First-principles data

## α-cristobalite SiO₂(101) slab bearing 4.9 single silanols (≡Si-OH) per square nanometer of surface, band of the antisymmetric deformation of CH3 bonded to C (12 modes per cell) at the reacting site after the step O-H* + Hf(OiPr)4 → O-Hf(OiPr)3* + iPrOH, 1.6 nm² surface cell
r2SCAN+rVV10 results
remark: not checked against measurements; the product may have lower forms
absolute IR intensity A per cell (E-field perpendicular to the surface): 17 km/mol